Computed values

a-SiO2 with a surface Si-CH3 concentration of 4.1 × 10¹⁴ cm⁻², etch step (*O)3Si(CH3) + HF(g) + NH3(g) → (*O)2SiF(CH3) + *OH + NH3(g) (HF breaking the Si-O back bond, with NH3 as the proton's relay), surface Si with pre-reaction bonds to O of 1.62, 1.64 and 1.67 Å and to C of 1.85 Å, of which the 1.62 Å one breaks, lateral cell area 1.45 nm²; HSE06-D3(BJ)//r2SCAN+rVV10 with a ωB97M-V cluster correction (remark: r2SCAN+rVV10 missed its lab check on barriers; may include the release of crowding strain; one patch of a glass that a learned potential made; one site of one small amorphous model); activation barrier (from the adsorbed state) 0.63 eV; transition-state energy (relative to the separated reactants) -0.39 eV; reverse barrier (from the adsorbed products) 0.20 eV
otherwise H-covered Si(001)-2×1 with rebonded SB steps, reaction SiHCl3(g) → SiCl3* + H* (dissociative adsorption) at the two atoms of the upper terrace's last dimer (bare Si and bare Si), 4.73 nm² cell; rev-vdW-DF2//r2SCAN+rVV10 (remark: r2SCAN+rVV10 missed its lab check on barriers); activation barrier (from the adsorbed state) 0.37 eV; transition-state energy (relative to the separated reactants) 0.03 eV; reverse barrier 2.31 eV; overall barrier (largest rise from any state to a later one) 0.37 eV